Simulation summary

[r²SCAN] Nb2AuIn in I4/mmm: cell volume per atom = 18.2 Å³ per atom